DFT results

compound  symmetry  case  method  remark  result
Sc3AuGa5  P-62m  (10-10) surface, ending in Sc over Ga  DFT (r2SCAN)  -  tensile surface stress averaged over directions 2.0 N/m
Ba1 O3  Aea2, no. 41  (010)-oriented surface, top layer O, then BaO  DFT (r2SCAN)  -  filled surface states above valence top 0.14 eV; tensile surface stress averaged over directions 0.7 N/m
Nb2Cr4Si5  Ibam  (110) surface, ending in Si over Si and, on the other side, ending in Si over Si and 3 Cr  DFT (r2SCAN)  -  mean surface energy 1.93 J/m²; mean tensile surface stress averaged over directions 1.7 N/m
Ti4C3N  Pm-3m  (100) surface, ending in Ti2C2 over Ti2CN  DFT (r2SCAN)  -  work function 4.1 eV
In1 Si1 Te3  P-31m, no. 162  antimony-for-tellurium substitution  r²SCAN+rVV10 with HSE06 band edges  -  unpaired electrons (charge +1) 0.00; unpaired electrons (charge 0) 1; unpaired electrons (charge -1) 0.00
ordered Cd0.25Zn0.75S  P-43m, no. 215  missing zinc atom  r²SCAN with HSE06 band edges  -  unpaired electrons (charge +2) 0.00; unpaired electrons (charge 0) 0.00; unpaired electrons (charge -1) 1; unpaired electrons (charge -2) 0.00
Cu2 La1 Si2 Sr1  P-3m1, no. 164  (10-10)-oriented surface, top layer Cu (out of CuSi), then Si (out of CuSi) and SrLa  DFT (r2SCAN)  -  surface energy 1.1 J/m2
orthorhombic antimony trioxide  Pccn, no. 56  -  r²SCAN with HSE06 band edges  -  p type limit above valence band 1.24 eV; n type limit below conduction band 0.93 eV
Ag1 Ir2 Mg3 Y3  P-62m, no. 189  (11-20)-oriented surface, top layer a half-occupied layer of Mg, then 2 Mg  DFT (r2SCAN)  -  work function 3.4 eV
RuSi4P4  P1  N on P's site, site 1a at 0.77 0.64 0.56, in the growth that favours it most  r²SCAN with HSE06 band edges  further charges may be stable  formation energy with Fermi level in mid gap 2.12 eV
Bi2 Cu1 O6 Sb1  P21/c, no. 14  magnesium-for-copper substitution, in the growth that favours it most  r²SCAN with HSE06 band edges  -  formation energy with Fermi level in mid gap 0.72 eV
S2 Se1 Zn3  Cc, no. 9  selenium on the zinc site, site 4a at 0.02 0.41 0.01  DD-RSH-CAM  -  transition level above valence band (+2/+1) 0.54 eV; transition level below conduction band (+2/+1) 3.11 eV; transition level above valence band (+1/0) 1.18 eV; transition level below conduction band (+1/0) 2.47 eV; transition level above valence band (0/-1) 2.44 eV; transition level below conduction band (0/-1) 1.21 eV
B1 Ca2 H1 N2  Pnma, no. 62  (100)-oriented surface, top layer Ca, then H  DFT (r2SCAN)  -  outer atoms move out from slab middle (Ca) -0.25 Å
Ag2 C2 Ca1 O6  R-3, no. 148  (0001)-oriented surface, top layer Ag, then CO3  DFT (r2SCAN)  -  filled surface states above valence top 0.31 eV; tensile surface stress averaged over directions -1.3 N/m
cuprite cuprous oxide  -  aluminum hopping between interstitial positions, q=+3  DFT (r2SCAN)  r2SCAN's barrier changed by +0.39 eV from the smaller supercell to the larger, so it may not be converged in the cell's size; The lowest form's or the saddle's largest moves, in the smaller cell and then in HSE06, add up to over 0.8 Å, so HSE06's value is less sure  migration barrier (in all three dimensions) 0.96 eV
monoclinic HfO2  P21/c  Ba on Hf's site next to Sn on Hf's site  hybrid DFT (HSE06)  the host may rearrange around Ba_Hf–Sn_Hf(+1); a lower state of Ba_Hf–Sn_Hf(+1) may be missing  net spin moment (charge +1) 1 μB